Calculations on a freestanding [0001]-oriented nanowire, 1.05 nm in diameter, of Co [P6₃/mmc] (temperature 300 K, axial current flow, 33 atoms in the 1D unit cell) with PBEsol (remark: not checked against measurements; a lower magnetic state may have been missed; the k-mesh may miscount a channel) yield a ballistic conductance of 9.28 G₀, a ballistic conductance per cross-sectional area of 0.836 ×10¹⁵ S/m², a ratio to the bulk's ballistic conductance per area of 0.603, a ratio to the bulk's conductivity (at the same constant relaxation time) of 0.504 and a share of the ballistic conductance in the majority spin channel of 40 %.

With PBEsol on rescaled r²SCAN geometries, we obtain for a freestanding [10-10]-oriented nanowire, 0.47 nm in diameter, of Ru [P6₃/mmc] (temperature 300 K, axial current flow, 6 atoms in the 1D unit cell) (remark: not checked against measurements) a ballistic conductance of 2.97 G₀, a ballistic conductance per cross-sectional area of 1.34 ×10¹⁵ S/m², a ratio to the bulk's ballistic conductance per area of 0.948, a ratio to the bulk's conductivity (at the same constant relaxation time) of 0.480 and a share of the ballistic conductance in the majority spin channel of 33 %.